First-principles data

gas-phase WOF₄ + Si₂H₆ silylation product complex before separation into WO(SiH₃)F₃ and SiH₃F, calculated as a singlet by ωB97X-D3(BJ) -> Si–F separation for the bond created by the reaction 1.64 angstrom, Mayer bond index of the Si-F bond that the reaction creates 0.88
intermediate in the aqueous cleavage of the Si-F bond of Si(OH)3-F by OH⁻, 3 further explicit waters, etchant at 1 mol/L, associative path; at this point: adduct by B3LYP-D4/C-PCM -> Si–F(leaving group) distance 1.770 angstrom
first transition state in the aqueous cleavage of the Si-F bond of Si(OH)2F-F by water (helped by HF), 3 further explicit waters, etchant at 1 mol/L, associative path; at this point: Si-O forms and H transfer by B3LYP-D4/C-PCM -> Si–F(leaving group) distance 1.619 angstrom, imag. freq. (abs. value) 55 cm⁻¹, silicon–oxygen separation along the forming bond 2.520 angstrom, angle between the forming bond and the leaving-group bond 174 degrees
gas-phase abstraction TS connecting the reactants SiF₄ + CH₃ to the products SiF₃ + CH₃F, along the doublet reaction coordinate by ωB97X-D3(BJ) -> length of the Si-F bond being cleaved 1.82 angstrom, Si-F Mayer bond order (breaking bond) 0.55, interatomic distance R(C-F) of the incipient bond 1.70 angstrom, BO_Mayer(C–F) of the forming bond 0.40
product complex (PC) for the ligand exchange GaF₃(g) + SiH₂Cl₂(g) → GaHF₂(g) + SiHCl₂F(g), calculated as a singlet by ωB97X-D3(BJ) -> Si–F separation for the bond created by the reaction 1.64 angstrom, Mayer bond index of the Si-F bond that the reaction creates 0.93
reaction of SiF₄ with HCl to form SiClF₃ and HF in the gas phase by ωB97X-D3(BJ) -> r(Si–F) of the reacting bond in the first reactant 1.57 angstrom, BO_Mayer(Si–F) of the reacting bond in reactant 1 1.20, q_Hirshfeld(Si) in the first reactant 0.69 e, d(H–Cl) of the reacting bond in the second reactant 1.28 angstrom, second-reactant Mayer bond order for the H–Cl bond that undergoes reaction 0.99
transition state of the gas-phase ligand metathesis of MoOF₄ with Si₂H₆ yielding MoH(O)F₃ and SiH₃SiH₂F, singlet reaction channel by ωB97X-V -> interatomic distance R(Si-F) of the incipient bond 1.97 angstrom, BO_Mayer(Si–F) of the forming bond 0.43
first intermediate in the aqueous cleavage of the Si-F bond of SiH3-F by water, 3 further explicit waters, in pure water, associative path; at this point: adduct by B3LYP-D4/C-PCM -> Si–F(leaving group) distance 1.670 angstrom, length of the new Si-O bond 2.375 angstrom, entering group–reaction centre–leaving group bond angle 178 degrees
Si(OSiH₃)₂(OH)–F in an aqueous environment, dash indicates the target bond, before onset of attack by B3LYP-D4/C-PCM -> Si–F(leaving group) distance 1.608 angstrom
gaseous SiF(OH)2, name: fluorodihydroxosilicon by ωB97X-D3(BJ) -> d(Si–F) 1.600 angstrom, silicon–oxygen distance (centre to ligand) 1.644 angstrom, smallest F–Si–O bond angle 106 degrees, maximum F–Si–O valence angle 111 degrees, oxygen–silicon–oxygen angle 108 degrees
exchange reaction PtF₆(g) + Si₂H₆(g) → PtHF₅(g) + SiH₃SiH₂F(g) by ωB97X-D3(BJ) -> distance between the newly bonded Si and F atoms in the second product 1.61 angstrom, Mayer bond index for the Si-F bond formed in the second product 1.06, Hirshfeld charge of the reaction-site Si atom in the second product 0.33 e
transition state of the gas-phase ligand metathesis of TaF₅ with SiH₂Cl₂ yielding TaHF₄ and SiHCl₂F, singlet reaction channel by ωB97X-D3(BJ) -> interatomic distance R(Si-F) of the incipient bond 1.82 angstrom, BO_Mayer(Si–F) of the forming bond 0.60
first transition state in the aqueous cleavage of the Si-F bond of Si(OH)F2-F by water, 3 further explicit waters, in pure water, associative path; at this point: Si-O forms by B3LYP-D4/C-PCM -> Si–F(leaving group) distance 1.596 angstrom, imag. freq. (abs. value) 56 cm⁻¹, silicon–oxygen separation along the forming bond 2.507 angstrom, angle between the forming bond and the leaving-group bond 76 degrees
gaseous SiF3(NC4H8), NC4H8: pyrrolidino by PBE0-D3(BJ) -> Si-F bond distance, center to ligand 1.581 angstrom, Si-N bond distance, center to ligand 1.667 angstrom, intrinsic atomic orbital (IAO) charge of the central Si atom 1.99 e, atoms-in-molecules (AIM) charge of the central Si atom 3.29 e
transition state of the gas-phase ligand metathesis of RuF₅ with SiH₂Cl₂ yielding RuHF₄ and SiHCl₂F, quartet path by ωB97X-D3(BJ) -> interatomic distance R(Si-F) of the incipient bond 2.05 angstrom, BO_Mayer(Si–F) of the forming bond 0.38
gas-phase AlF₃···SiH₂I₂ adduct formed prior to ligand exchange to AlF₂I and SiH₂FI, calculated as a singlet by ωB97X-D3(BJ) -> Si–F separation for the bond created by the reaction 2.83 angstrom, Mayer bond index of the Si-F bond that the reaction creates 0.06